Calculated properties

1. Cs2MgNiF6 (P4/mmm): PBE+U largest atomic spin magnetic moment 1.840 Bohr magnetons
2. SnTe2 (Fd-3m), +1.5% biaxial strain in the (001) plane: PBE+D3(BJ) mean atomic volume 32.0 Å³/atom